Simulation summary

crystal, space group, case, method, remark, result
(30-32)[1-210] symmetric tilt grain boundary in AlB2-type TiB2, -, -, r²SCAN, -, shortest B-B distance 1.68 Å; shortest B-Ti distance 2.25 Å; shortest Ti-Ti distance 2.66 Å
ZrB2, #191, "AlB2-type, (11-22)[11-2-3] shear, other stress components relaxed", r²SCAN, past the first instability in r2SCAN, "shortest B-B distance (among the unstrained crystal's neighbours, at the highest stress) 1.73 Å; longest B-B distance (among the unstrained crystal's neighbours, at the highest stress) 2.18 Å; shortest Zr-B distance (among the unstrained crystal's neighbours, at the highest stress) 2.47 Å; longest Zr-B distance (among the unstrained crystal's neighbours, at the highest stress) 2.63 Å"